DFT results

Hdmap adsorbed on Ni/Si-terminated NiSi(010) (axes b < a < c), Hdmap: 1-dimethylamino-2-propanol; rev-vdW-DF2; minimum adsorbate–surface O–Si distance 1.86 angstrom; minimum adsorbate–surface N–Ni distance 2.24 angstrom; r(C–C) within the adsorbate 1.52 angstrom; intra-adsorbate C–O bond length 1.47 angstrom; intra-adsorbate C–N bond length 1.48 angstrom
MoO2Br2 adsorbed on the silicon-terminated (112) face of tetragonal MoSi2 already covered with 12.1 oxygen atoms per square nanometer, periodic surface cell of 1.24 square nanometres; rev-vdW-DF2 (remark: the surface itself rearranges; the layer rearranges into a higher form than its reference, and a lower one may exist; it may split as it lands; the layer has a lower arrangement that the search missed; may include a further rebuilding of the surface); minimum adsorbate–surface O–Si distance 1.61 angstrom; longest Mo–Br bond in the adsorbed species 2.45 angstrom; longest Mo–O bond in the adsorbed species 1.91 angstrom